First-principles data

[PBEsol] chalcopyrite GaCuTe2: shear modulus (VRH average) = 26.59 GPa, polycrystalline Young's modulus (Hill) = 68.89 GPa, elastic constant C11 = 79.19 GPa, elastic constant C12 = 44.89 GPa, elastic constant C13 = 44.66 GPa, elastic constant C33 = 78.73 GPa; vs measured: Young's modulus 60.4 GPa (chalcopyrite, ultrasound)
[r2SCAN] W4TiSc in #216 (remark: without LO-TO splitting): ω_max(Γ) = 267 cm⁻¹